| crystal | system | method | remark | diffusion barrier of the Si vacancy along [1-10] [eV] | diffusion barrier of the Si vacancy along [22-1] [eV] | self-interstitial migration barrier along [1-10] (Si) [eV] | self-interstitial migration barrier along [22-1] (Si) [eV] |
|---|---|---|---|---|---|---|---|
| Si self-diffusion along the Σ9 (114)[1-10] symmetric tilt grain boundary in diamond-cubic Si | charge 0 | DD-PBE0 | not checked against measurements | 1.26 | 1.81 | 0.37 | 0.98 |